First-principles data

With harmonic transition-state theory on r2SCAN+rVV10//rev-vdW-DF2, we obtain for Al(CH3)3* + RhCl(CO)2* → Al(CH3)3Cl* + Rh(CO)2* on Rh(111) (remark: the same calculation in rev-vdW-DF2 missed its lab check on barriers; a pose with a barely broken bond is lower; only an estimate, as no saddle converged; the slab's lower magnetic state isn't used) a log10 of the reverse rate constant in s⁻¹ at 300 °C, per site at unit coverages of 13.1.